DFT results

Measurements on Y3Al5O12 (Ia-3d) find a refractive index of 1.833 (garnet, single crystal, at 589 nm, synthetic). With GGA-PBE, we obtain for YAG (Y3Al5O12) (remark: of the electrons alone, at long wavelengths) a refractive index (RI) of 1.91 and an optical anisotropy Δn of 0.000.